Calculated properties

| Formula | Space group | Case | Functional | Remark | Conduction-band effective mass [m_e] |
|---|---|---|---|---|---|
| Mg4CuGaO6 | P2/m | - | PBEsol | - | 0.58 |
| BaSrTi2O6 | P4/mmm | +3% biaxial strain in the (001) plane, other dimensions held | LDA | - | 0.57 |
| Te$_2$Ta$_2$S$_9$ | Fdd2 | - | PBE | - | 1.22 |
| TaNbSe$_5$ | P1 | - | r2SCAN | doubtful: the gap is so narrow that the bands may be inverted | 0.59 |
| NaAs | P212121 | at 1 GPa | PBEsol | - | 0.28 |
| SrFe$_2$HfO$_6$ | R3 | - | r2SCAN | doubtful | 8.59 |
| ScCu$_3$In$_2$O$_6$ | C2/m | - | PBEsol | - | 0.54 |
| Ba4Hf3ZrS12 | P-1 | -2% uniaxial strain along [001] | r2SCAN | doubtful: the result may have an error that comes from the set-up or the analysis | 0.35 |
| CdMg$_5$Te$_6$ | C2 | ε = +2% along [010], all other strain components zero | LDA | - | 0.40 |
| Cs$_2$LiVO$_4$ | Cmc2$_1$ | under biaxial strain of +2% in the (001) plane | PBE+U | doubtful | 4.15 |
| Mg3HgSTe3 | Pmm2 | - | PBE | - | 0.16 |
| K$_2$PtF$_6$ (potassium hexafluoroplatinate) | P$\bar{3}$m1 | - | r2SCAN | doubtful | 3.08 |
| In$_2$GaYN$_4$ | Pm | under uniaxial strain of +1% in the [001] direction | TASK | - | 0.17 |
| NaLi$_2$F$_3$ | P2/m | under biaxial strain of -1% in the (010) plane | PBE | - | 0.73 |
| ordered KCl$_{0.75}$Br$_{0.25}$ | Pmmm | - | PBE | - | 0.37 |
| B2PN | P-4m2 | -0.8% biaxial strain in the (001) plane | r2SCAN | - | 0.30 |